PBEsol on HSE06 geometries gives a substitutional osmium impurity at the aluminum site (Os_Al) in corundum (Al2O3) (charge 0, spin 1/2, about C3 symmetry, nucleus: Al with 6 O at 1.85 to 1.97 Å, 2.81 Å from the atom with the most spin, mean of 3 alike) a quadrupole coupling constant CQ(²⁷Al) of -1.73 MHz and a Voronoi spin population of the atom of 0.002 electrons.

PBEsol on HSE06 geometries gives Al on Ga's site next to Mn on Ga's site in wurtzite GaN [P63mc] (charge 0, spin 2, about Cs symmetry, nucleus: Al with 4 N at 1.87 to 1.90 Å, part of the defect, 3.2 Å from the atom with the most spin) a quadrupole coupling constant CQ(²⁷Al) of 0.57 MHz and a Voronoi spin population of the atom of 0.011 electrons.

r2SCAN on HSE06 geometries gives Si on Al's site next to Ti on Al's site in wurtzite AlN [P63mc] (charge 0, spin 1, about C1 symmetry, nucleus: Al with 4 N at 1.83 to 1.91 Å, 3.14 Å from the atom with the most spin) a quadrupole coupling constant CQ(²⁷Al) of -3.87 MHz and a Voronoi spin population of the atom of 0.006 electrons.

r2SCAN on HSE06 geometries predicts that the aluminum–vacancy complex (Al_C–V_C) in cubic diamond (C) (charge 0, spin 1/2, about Cs symmetry, nucleus: Al with 6 C at 1.98 to 2.06 Å, part of the defect, 2.06 Å from the atom with the most spin) has a quadrupole coupling constant CQ(²⁷Al) of 2.25 MHz and a Voronoi spin population of the atom of 0.020 electrons.

DD-PBE0 on HSE06 geometries predicts that the aluminum–nitrogen complex (Al_Ti–N_O) in anatase TiO2 (charge +1, spin 1/2, about Cs symmetry, nucleus: Al with 4 O at 1.77 to 1.89 Å and 1 N at 1.88 Å, part of the defect, 1.88 Å from the atom with the most spin) has a quadrupole coupling constant CQ(²⁷Al) of -7.98 MHz and a Voronoi spin population of the atom of -0.001 electrons.

r2SCAN on HSE06 geometries predicts that Al on Si's site next to Al on Si's site in Si2N2O [Cmc21] (charge +1, spin 3/2, about C1 symmetry, nucleus: Al with 1 O at 1.67 Å and 3 N at 1.79 to 1.89 Å, part of the defect, 1.88 Å from the atom with the most spin) has a quadrupole coupling constant CQ(²⁷Al) of -9.79 MHz and a Voronoi spin population of the atom of -0.008 electrons.

PBEsol on HSE06 geometries predicts that the aluminum–gallium complex (Al_Zr–Ga_Zr) in monoclinic ZrO2 [P21/c, No. 14] (charge -1, spin 1/2, about C1 symmetry, nucleus: Al with 6 O at 1.88 to 2.04 Å, part of the defect, 1.94 Å from the atom with the most spin) (remark: this charge is never the stable one) has a quadrupole coupling constant CQ(²⁷Al) of 3.61 MHz and a Voronoi spin population of the atom of -0.007 electrons.